Computed values

crystal & system & theory & remark & initial-state In 1s binding-energy shift (relative to its element's mean in the defect-free film) [eV] & initial-state In 1s binding-energy shift (relative to the same atom without the defect) [eV] \\
\hline
In-Ga-Zn oxide (amorphous, 1:4:1 metal atomic ratio) & In atom (bonded to 5 O and 1 H; to 5 O without the defect; 2.10 Å from the defect) at interstitial H (charge -1; as H on metal; nearest metals In at 1.9 Å, In at 2.1 Å, Ga at 2.8 Å, In at 3.0 Å and Ga at 3.0 Å) & r2SCAN meta-GGA & not checked against measurements; a learned potential made the glass; usually not the lowest form at this charge; without the cell's charged background, about 0.2 eV higher per unit of positive charge; with the core hole its sign may differ & -0.32 & -0.19 \\
In-Ga-Zn oxide (amorphous, 4:1:1 metal atomic ratio) & In atom (with a share of the trapped electrons; neighbours O at 2.10, 2.13, 2.18 and 2.47 Å; H at 2.29 Å; nearest metal In at 3.18 Å; 1.85 Å from the defect) at an O vacancy holding one H (charge -1; as H on metal; the missing O was bonded to 4 In; nearest metals In at 1.9 Å, In at 1.9 Å, In at 2.2 Å, In at 2.7 Å and In at 3.9 Å) & r2SCAN meta-GGA & not checked against measurements; a learned potential made the glass; it may ionize in a larger cell; metals trap two of the electrons, and in HSE06 such forms are almost never as stable as charge +1; without the cell's charged background, about 0.2 eV higher per unit of positive charge; with the core hole its sign may differ & 0.42 & 0.56 \\
amorphous InGaO_x (In/Ga = 3/1) & In atom (bonded to 5 O; 2.92 Å from the defect) at an O vacancy holding two H (charge +2; as one H on metal and a hydroxyl; the missing O was bonded to 3 In and 1 Ga; nearest metals In at 2.1 Å, Ga at 2.2 Å, In at 2.2 Å, In at 2.5 Å and In at 3.4 Å) & r2SCAN meta-GGA & not checked against measurements; a learned potential made the glass; without the cell's charged background, about 0.2 eV higher per unit of positive charge; with the core hole its sign may differ & 0.37 & 0.12 \\
amorphous InZnO_x (In/Zn = 2/1) & In atom (neighbours O at 2.07, 2.11, 2.21 and 2.24 Å; H at 1.75 Å; nearest metal Zn at 3.25 Å; 1.75 Å from the defect) at an O vacancy holding two H (charge 0; as two H on metals; the missing O was bonded to 4 In; nearest metals In at 2.1 Å, In at 2.3 Å, In at 2.4 Å, In at 2.8 Å and Zn at 3.7 Å) & r2SCAN meta-GGA & not checked against measurements; a learned potential made the glass; with the core hole its sign may differ & 0.13 & 0.14 \\
In-Ga-Zn oxide (amorphous, 1:3:2 metal atomic ratio) & In atom (bonded to 5 O; 3.25 Å from the defect) at an O vacancy (charge +2; the missing O was bonded to 2 Ga and 1 Zn; nearest metals Ga at 2.0 Å, Zn at 2.2 Å, Ga at 2.2 Å, Ga at 2.9 Å and Ga at 2.9 Å) & r2SCAN meta-GGA & not checked against measurements; a learned potential made the glass; without the cell's charged background, about 0.2 eV higher per unit of positive charge; with the core hole its sign may differ & 0.15 & 0.18 \\
amorphous In$_{2}$O$_{3}$ (a-In$_{2}$O$_{3}$) & In atom (bonded to 6 O; 2.78 Å from the defect) at interstitial H (charge -1; as a hydroxyl; nearest metals In at 2.6 Å, In at 2.7 Å, In at 2.8 Å, In at 3.5 Å and In at 3.6 Å) & r2SCAN meta-GGA & not checked against measurements; a learned potential made the glass; the structure isn't a minimum in HSE06; it may ionize in a larger cell; metals trap two of the electrons, and in HSE06 such forms are almost never as stable as charge +1; includes a lasting rearrangement of the glass; without the cell's charged background, about 0.2 eV higher per unit of positive charge; with the core hole its sign may differ & 0.11 & 0.51 \\
In-Ga-Zn oxide (amorphous, 10:1:1 metal atomic ratio) & In atom (bonded to 5 O; 3.16 Å from the defect) at an O vacancy holding one H (charge -1; as H on metal; the missing O was bonded to 4 In; nearest metals In at 2.0 Å, In at 2.5 Å, In at 2.5 Å, Ga at 2.7 Å and In at 3.2 Å) & r2SCAN meta-GGA & not checked against measurements; a learned potential made the glass; it may ionize in a larger cell; metals trap two of the electrons, and in HSE06 such forms are almost never as stable as charge +1; includes a lasting rearrangement of the glass; without the cell's charged background, about 0.2 eV higher per unit of positive charge; with the core hole its sign may differ & 0.34 & 0.15 \\
amorphous InZnO_x (In/Zn = 5/1) & In atom (bonded to 6 O; 2.76 Å from the defect) at an O vacancy holding two H (charge +2; as one H on metal and a hydroxyl; the missing O was bonded to 2 In and 1 Zn; nearest metals Zn at 1.8 Å, In at 2.2 Å, In at 2.5 Å, In at 3.4 Å and In at 3.4 Å) & r2SCAN meta-GGA & not checked against measurements; a learned potential made the glass; without the cell's charged background, about 0.2 eV higher per unit of positive charge; with the core hole its sign may differ & -0.50 & 0.17 \\
amorphous In-Ga oxide (In:Ga = 2:1) & In atom (bonded to 6 O; 3.58 Å from the defect) at interstitial H (charge -1; as H on metal; nearest metals In at 1.8 Å, In at 2.0 Å, In at 2.1 Å, Ga at 3.2 Å and In at 3.5 Å) & r2SCAN meta-GGA & not checked against measurements; a learned potential made the glass; usually not the lowest form at this charge; without the cell's charged background, about 0.2 eV higher per unit of positive charge; with the core hole its sign may differ & 0.00 & 0.01 \\
amorphous InGaZnO4 & In atom (bonded to 6 O; 3.84 Å from the defect) at an O vacancy holding one H (charge -1; as H on metal; the missing O was bonded to 2 Ga and 1 Zn; nearest metals Ga at 1.5 Å, Ga at 1.5 Å, Zn at 2.0 Å, Zn at 3.8 Å and In at 3.8 Å) & r2SCAN meta-GGA & not checked against measurements; a learned potential made the glass; metals trap two of the electrons, and in HSE06 such forms are almost never as stable as charge +1; without the cell's charged background, about 0.2 eV higher per unit of positive charge; with the core hole its sign may differ & 0.33 & 0.02 \\
In-Ga-Zn oxide (amorphous, 2:1:3 metal atomic ratio) & In atom (bonded to 6 O; to 5 O without the defect; 3.92 Å from the defect) at interstitial H (charge -1; as H on metal; nearest metals Zn at 1.5 Å, Zn at 1.8 Å, Zn at 1.9 Å, Zn at 2.9 Å and Zn at 3.4 Å) & r2SCAN meta-GGA & not checked against measurements; a learned potential made the glass; usually not the lowest form at this charge; includes a lasting rearrangement of the glass; without the cell's charged background, about 0.2 eV higher per unit of positive charge; with the core hole its sign may differ & -0.67 & -0.79 \\
In-Ga-Zn oxide (amorphous, 3:2:1 metal atomic ratio) & In atom (bonded to 5 O and 1 H; to 6 O without the defect; 2.23 Å from the defect) at interstitial H (charge -1; as H on metal; nearest metals In at 1.8 Å, In at 2.2 Å, Ga at 3.0 Å, Zn at 3.6 Å and In at 3.7 Å) & r2SCAN meta-GGA & not checked against measurements; a learned potential made the glass; usually not the lowest form at this charge; includes a lasting rearrangement of the glass; without the cell's charged background, about 0.2 eV higher per unit of positive charge; with the core hole its sign may differ & 0.07 & 0.23 \\